{"compound": "surface reaction cyclo[CH2CH2CH2CH2CH2CH2](ads) → cyclo[CH2CH2CH2CH2CH2CH](ads) + H(ads) on tetragonal MoSi2(112) (Si termination)", "method": "harmonic transition-state theory on optB88-vdW//rev-vdW-DF2", "remark": "the same calculation in rev-vdW-DF2 missed its lab check on barriers", "log10 k_fwd (s⁻¹) at 200 °C": -2.0, "log10 k_fwd (s⁻¹) at 300 °C": 0.5, "log10 k_fwd (s⁻¹) at 400 °C": 2.2, "log10(k_rev/s⁻¹) at 300 °C, per site at unit coverages": -5.8, "reactive sticking coefficient at 300 °C (log10)": -10.2}
{"compound": "CH3C(O)O* dissociation to CH2C(O)O* + H* at the (10-11) surface of ruthenium", "method": "harmonic transition-state theory on rev-vdW-DF2", "remark": "this method missed its lab check on barriers", "log10 k_fwd (s⁻¹) at 200 °C": 5.7, "log10 k_fwd (s⁻¹) at 300 °C": 6.7, "log10 k_fwd (s⁻¹) at 400 °C": 7.4, "log10(k_rev/s⁻¹) at 300 °C, per site at unit coverages": 5.6}
{"compound": "reaction Mo((CH3)3CN)2(NH)* → Mo((CH3)3CN)2N* + H* on Mo/N-terminated β-Mo2N(001)", "method": "harmonic transition-state theory on r2SCAN+rVV10//rev-vdW-DF2", "remark": "the same calculation in rev-vdW-DF2 missed its lab check on barriers; the program warned about an electronic state", "log10 k_fwd (s⁻¹) at 200 °C": 1.8, "log10 k_fwd (s⁻¹) at 300 °C": 3.8, "log10 k_fwd (s⁻¹) at 400 °C": 5.2, "log10(k_rev/s⁻¹) at 300 °C, per site at unit coverages": 4.5}
{"compound": "the reaction H2* → 2 H* on Mo(110) precovered with 8.9 Cl per nm²", "system": "1.12 nm² cell", "method": "harmonic transition-state theory on RPBE//rev-vdW-DF2", "log10 k_fwd (s⁻¹) at 200 °C": 0.7, "log10 k_fwd (s⁻¹) at 300 °C": 2.2, "log10 k_fwd (s⁻¹) at 400 °C": 3.2, "log10 of the reactive uptake coefficient at 300 °C, excluding site blocking by the layer": -9.9}
{"compound": "Br atom transfer from adsorbed AlBrI3 to the Al-terminated Al3Ta(110) surface, leaving AlI3*", "method": "harmonic transition-state theory on optB88-vdW//rev-vdW-DF2", "remark": "the same calculation in rev-vdW-DF2 missed its lab check on barriers; a bond is so stretched that an adsorbate may be little more than its pieces", "log10 k_fwd (s⁻¹) at 200 °C": 11.8, "log10 k_fwd (s⁻¹) at 300 °C": 11.8, "log10 k_fwd (s⁻¹) at 400 °C": 11.9}
{"compound": "surface reaction CH3OH(ads) + F(ads) → CH3O(ads) + HF(ads) on Ir(211)", "method": "harmonic transition-state theory on r2SCAN+rVV10//rev-vdW-DF2", "remark": "the same calculation in rev-vdW-DF2 missed its lab check on barriers; the saddle is mainly another motion than the bond's breaking", "log10 of the forward rate constant in s⁻¹ at 200 °C, per site at unit coverages": 8.7, "log10 of the forward rate constant in s⁻¹ at 300 °C, per site at unit coverages": 9.2, "log10 of the forward rate constant in s⁻¹ at 400 °C, per site at unit coverages": 9.5, "log10(k_rev/s⁻¹) at 300 °C, per site at unit coverages": 9.5}
{"compound": "decomposition of chemisorbed or physisorbed AlCl2 to surface-bound AlCl and Cl on Al/Ni-terminated NiAl(110)", "method": "harmonic transition-state theory on RPBE//rev-vdW-DF2", "remark": "the saddle has no imaginary mode on a rigid slab", "log10 k_fwd (s⁻¹) at 200 °C": 6.9, "log10 k_fwd (s⁻¹) at 300 °C": 7.9, "log10 k_fwd (s⁻¹) at 400 °C": 8.6, "log10(k_rev/s⁻¹) at 300 °C, per site at unit coverages": 12.2}
{"compound": "reaction Rh(Cp)* → Rh* + (Cp)* on Rh(111) precovered with 7.9 CO per nm²", "system": "lateral cell area: 1.01 nm²", "method": "harmonic transition-state theory on RPBE//rev-vdW-DF2", "remark": "a lower path may have been missed; DFT didn't follow the whole path", "log10 k_fwd (s⁻¹) at 200 °C": -18.4, "log10 k_fwd (s⁻¹) at 300 °C": -13.2, "log10 k_fwd (s⁻¹) at 400 °C": -9.6, "log10(k_rev/s⁻¹) at 300 °C, per site at unit coverages": 2.7}
{"compound": "the reaction SiH3Cl* → SiH2Cl* + H* on Si-terminated NiSi2(111)", "method": "harmonic transition-state theory on r2SCAN+rVV10//rev-vdW-DF2", "remark": "the same calculation in rev-vdW-DF2 missed its lab check on barriers", "log10 k_fwd (s⁻¹) at 200 °C": 6.4, "log10 k_fwd (s⁻¹) at 300 °C": 7.3, "log10 k_fwd (s⁻¹) at 400 °C": 7.9, "log10(k_rev/s⁻¹) at 300 °C, per site at unit coverages": -0.3, "reactive sticking coefficient at 300 °C (log10)": -5.4}
{"compound": "reaction cyclo[CCHCHCHCHCH]* → CHCHCHCHCHC* on Si-terminated C49-TiSi2(021) (axes a < c < b)", "method": "harmonic transition-state theory on RPBE//rev-vdW-DF2", "log10 k_fwd (s⁻¹) at 200 °C": -4.7, "log10 k_fwd (s⁻¹) at 300 °C": -1.8, "log10 k_fwd (s⁻¹) at 400 °C": 0.2, "log10 of the reverse rate constant in s⁻¹ at 300 °C": 5.7}
{"compound": "reaction Ru(acac)2(CO)2* → Ru(acac)(CO)2* + acac* on Al-terminated RuAl(100)", "system": "acac: acetylacetonate", "method": "harmonic transition-state theory on rev-vdW-DF2", "remark": "this method missed its lab check on barriers", "log10 k_fwd (s⁻¹) at 200 °C": 9.7, "log10 k_fwd (s⁻¹) at 300 °C": 10.6, "log10 k_fwd (s⁻¹) at 400 °C": 11.2, "log10(k_rev/s⁻¹) at 300 °C, per site at unit coverages": -8.9, "reactive sticking coefficient at 300 °C (log10)": 0.0}
{"compound": "C2H5* dissociation to CH3CH* + H* at the (0001) surface of cobalt", "method": "harmonic transition-state theory on rev-vdW-DF2", "remark": "this method missed its lab check on barriers", "log10 k_fwd (s⁻¹) at 200 °C": 9.7, "log10 k_fwd (s⁻¹) at 300 °C": 10.4, "log10 k_fwd (s⁻¹) at 400 °C": 10.8, "log10(k_rev/s⁻¹) at 300 °C, per site at unit coverages": 7.7}
{"compound": "scission of surface-bound Al(CH3)Br2 into surface-bound AlBr2 and CH3 on the Al/Sc termination of Al3Sc(111)", "method": "harmonic transition-state theory on r2SCAN+rVV10//rev-vdW-DF2", "remark": "the same calculation in rev-vdW-DF2 missed its lab check on barriers", "log10 k_fwd (s⁻¹) at 200 °C": 3.1, "log10 k_fwd (s⁻¹) at 300 °C": 4.6, "log10 k_fwd (s⁻¹) at 400 °C": 5.7, "log10(k_rev/s⁻¹) at 300 °C, per site at unit coverages": 7.7, "reactive sticking coefficient at 300 °C (log10)": 0.0}
{"compound": "the reaction CH3C(CH2)N* → CH3CN* + CH2* on Ni/Si-terminated NiSi(111)", "method": "harmonic transition-state theory on rev-vdW-DF2", "remark": "this method missed its lab check on barriers; the surface itself rearranges", "log10 k_fwd (s⁻¹) at 200 °C": -3.6, "log10 k_fwd (s⁻¹) at 300 °C": -0.7, "log10 k_fwd (s⁻¹) at 400 °C": 1.4, "log10(k_rev/s⁻¹) at 300 °C, per site at unit coverages": -0.2}
{"compound": "O atom transfer from adsorbed HCHO to the Si-terminated NbSi2(10-12) surface, leaving CH2*", "method": "harmonic transition-state theory on rev-vdW-DF2", "remark": "this method missed its lab check on barriers; the surface itself rearranges", "log10 k_fwd (s⁻¹) at 200 °C": 5.0, "log10 k_fwd (s⁻¹) at 300 °C": 6.5, "log10 k_fwd (s⁻¹) at 400 °C": 7.6, "log10(k_rev/s⁻¹) at 300 °C, per site at unit coverages": -6.7, "reactive sticking coefficient at 300 °C (log10)": 0.0}
{"compound": "the reaction C2H5* → CH3* + CH2* on Sc/Si-terminated ScSi(010) (axes c < a < b)", "method": "harmonic transition-state theory on r2SCAN+rVV10//rev-vdW-DF2", "remark": "the same calculation in rev-vdW-DF2 missed its lab check on barriers", "log10 k_fwd (s⁻¹) at 200 °C": -8.3, "log10 k_fwd (s⁻¹) at 300 °C": -4.4, "log10 k_fwd (s⁻¹) at 400 °C": -1.6}
{"compound": "the reaction cyclo[CH2CH2CHCHCH]* → CpH* + H* on Si-terminated HfSi(210) (axes b < c < a)", "method": "harmonic transition-state theory on optB88-vdW//rev-vdW-DF2", "remark": "the same calculation in rev-vdW-DF2 missed its lab check on barriers", "log10 k_fwd (s⁻¹) at 200 °C": 7.6, "log10 k_fwd (s⁻¹) at 300 °C": 8.6, "log10 k_fwd (s⁻¹) at 400 °C": 9.3, "log10(k_rev/s⁻¹) at 300 °C, per site at unit coverages": 8.4}
{"compound": "splitting of an adsorbed O2 molecule into 2 O adatoms on Ni(111)", "method": "harmonic transition-state theory on optB88-vdW//rev-vdW-DF2", "remark": "the same calculation in rev-vdW-DF2 missed its lab check on barriers; it probably has a faster way to split", "log10 k_fwd (s⁻¹) at 200 °C": 12.3, "log10 k_fwd (s⁻¹) at 300 °C": 12.4, "log10 k_fwd (s⁻¹) at 400 °C": 12.4, "log10(k_rev/s⁻¹) at 300 °C, per site at unit coverages": -15.4, "reactive sticking coefficient at 300 °C (log10)": 0.0}
{"compound": "the reaction Si3H8* + Cl* → SiH3SiH2SiH2* + HCl* on Si-terminated PtSi(011) (axes b < a < c)", "method": "harmonic transition-state theory on RPBE//rev-vdW-DF2", "log10 of the forward rate constant in s⁻¹ at 200 °C, per site at unit coverages": -3.2, "log10 of the forward rate constant in s⁻¹ at 300 °C, per site at unit coverages": -0.6, "log10 of the forward rate constant in s⁻¹ at 400 °C, per site at unit coverages": 1.3, "log10(k_rev/s⁻¹) at 300 °C, per site at unit coverages": 3.8}
{"compound": "the reaction CH2NCH2* → CH2NCH* + H* on Cu(111)", "method": "harmonic transition-state theory on r2SCAN+rVV10//rev-vdW-DF2", "remark": "the same calculation in rev-vdW-DF2 missed its lab check on barriers", "log10 k_fwd (s⁻¹) at 200 °C": 1.2, "log10 k_fwd (s⁻¹) at 300 °C": 3.4, "log10 k_fwd (s⁻¹) at 400 °C": 4.9, "log10(k_rev/s⁻¹) at 300 °C, per site at unit coverages": 7.6}
{"compound": "F atom transfer from adsorbed Al(CH3)F2 to the Al-terminated Al3Ti(110) surface, leaving Al(CH3)F*", "method": "harmonic transition-state theory on r2SCAN+rVV10//rev-vdW-DF2", "remark": "the same calculation in rev-vdW-DF2 missed its lab check on barriers", "log10 k_fwd (s⁻¹) at 200 °C": 5.9, "log10 k_fwd (s⁻¹) at 300 °C": 7.2, "log10 k_fwd (s⁻¹) at 400 °C": 8.1, "log10(k_rev/s⁻¹) at 300 °C, per site at unit coverages": 11.3, "reactive sticking coefficient at 300 °C (log10)": 0.0}
{"compound": "scission of surface-bound Ti(HCl)NCl3 into surface-bound TiNCl3 and HCl on the N/Ti termination of TiN(100)", "method": "harmonic transition-state theory on rev-vdW-DF2", "remark": "this method missed its lab check on barriers; freeing the products takes more than this barrier; only an estimate, as no saddle converged; a reactant or product has no intact minimum", "log10 k_fwd (s⁻¹) at 200 °C": 10.4, "log10 k_fwd (s⁻¹) at 300 °C": 10.8, "log10 k_fwd (s⁻¹) at 400 °C": 11.0}
{"compound": "surface reaction cyclo[CCH2CH2CHCHCH2CH2CH]* → cyclo[CCH2CH2CHCHCHCH2CH]* + H* on a θ-CuAl2(001) surface terminated by Al", "method": "harmonic transition-state theory on r2SCAN+rVV10//rev-vdW-DF2", "remark": "the same calculation in rev-vdW-DF2 missed its lab check on barriers", "log10 k_fwd (s⁻¹) at 200 °C": 0.1, "log10 k_fwd (s⁻¹) at 300 °C": 2.3, "log10 k_fwd (s⁻¹) at 400 °C": 3.9, "log10(k_rev/s⁻¹) at 300 °C, per site at unit coverages": 5.5}